According to transition-state theory on PBEsol with r2SCAN+rVV10's prefactor, a single Cu adatom at an A-type step on Cu(111) with 50% Ni in the edge row, at every other site (remark: the same calculation in r2SCAN+rVV10 missed its lab check on barriers; the added element's arrangement is assumed) has a hop-over (roll-over) step-descent rate per path at 25 °C of 1000 s⁻¹, a hop-over (roll-over) step-descent rate per path at 100 °C of 75000 s⁻¹, a hop-over (roll-over) step-descent rate per path at 250 °C of 1e+07 s⁻¹ and a hop-over (roll-over) step-descent rate per path at 400 °C of 1.6e+08 s⁻¹.

At the transition-state theory on PBEsol level, a lone Mo adatom at a step of Rh(100) whose edge runs along a close-packed row (remark: the same calculation in r2SCAN+rVV10 missed its lab check on barriers) shows a hop-over (roll-over) step-descent rate per path at 25 °C of 4.9e-21 s⁻¹, a hop-over (roll-over) step-descent rate per path at 100 °C of 1.9e-14 s⁻¹, a hop-over (roll-over) step-descent rate per path at 250 °C of 6.1e-07 s⁻¹ and a hop-over (roll-over) step-descent rate per path at 400 °C of 0.0090 s⁻¹.